DFT-r2SCAN gives ScCoBi in F4̄3m, #216 an average Bader charge of Sc of 1.48 e, an average Bader charge of Co of -0.77 e and an average Bader charge of Bi of -0.71 e.

DFT-r2SCAN predicts that double perovskite Sr₂DyRuO₆ has an electric field gradient V_zz at Sr of -4.34 ×10²¹ V/m², a Sr quadrupolar asymmetry parameter η_Q of 0.47, a Sr quadrupolar coupling constant C_Q (absolute value) of 32.0 MHz, a highest-frequency Sr NQR line of 5.24 MHz, an electric field gradient V_zz at Ru of 0.51 ×10²¹ V/m² and a Ru quadrupolar asymmetry parameter η_Q of 0.89.

DFT-r2SCAN gives BaCa₂LaIr in P4/mmm, #123 (remark: metallic, and in good metals electrons carry most of the heat) a B/G of 1.89, a v_l of 3.44 km s⁻¹, a shear wave velocity of 1.92 km s⁻¹, an average elastic wave velocity v_m of 2.14 km s⁻¹, a Debye temperature T_D of 190 K and a minimum lattice thermal conductivity of 0.36 W m⁻¹ K⁻¹.

r2SCAN+rVV10 predicts that GaICl₆ in P2₁, #4 has a computed band gap of 2.5 eV.

DFT-r2SCAN predicts that ScGa₂ in P6/mmm, #191 has a Sc 3d PDOS at E_F (states/eV/Sc atom) of 0.67, a Ga 4s PDOS at E_F (states/eV/Ga atom) of 0.031 and a Ga 4p PDOS at E_F (states/eV/Ga atom) of 0.17.

r2SCAN+rVV10 predicts that Na₂LiGaSb₂ in Ibam, #72 has a density of states at the Fermi energy including spin-orbit interaction of 0.04 per eV per atom.

DFT-r2SCAN gives ThV₂Si₂C in P4/mmm, #123 a reflectance at a wavelength of 450 nm of 46 %, a reflectance at a wavelength of 550 nm of 44 %, a reflectance at a wavelength of 633 nm of 45 % and a reflectance at a wavelength of 650 nm of 46 %.

DFT-r2SCAN predicts that MnCo2 in P-3m1 has a ρ × λ (worst axis) of 8.89 ×10⁻¹⁶ Ω m² and a spin polarization P of the electric current of 57 %.